{"compound": "orthorhombic NaBiBr2F2", "space_group": "Pmma", "method": "PBE+D3", "volumetric mass density [g/cm³]": 5.91}
{"compound": "triclinic Al2BP3O12", "space_group": "P1", "method": "r²SCAN", "volumetric mass density [g/cm³]": 2.45, "cohesive energy per atom [eV/atom]": 5.92}
{"compound": "tetragonal LaPdBi2", "space_group": "P4/nmm", "method": "r²SCAN", "volumetric mass density [g/cm³]": 9.96, "energy above the convex hull of competing phases [meV atom⁻¹]": 25, "cohesive energy per atom [eV/atom]": 3.95, "N(EF) [per eV per atom]": 0.67}
{"compound": "tetragonal LaAgGa", "space_group": "I4_1md", "method": "r²SCAN", "volumetric mass density [g/cm³]": 6.99, "energy above the convex hull of competing phases [meV atom⁻¹]": 84, "cohesive energy per atom [eV/atom]": 3.69, "N(EF) [per eV per atom]": 0.74}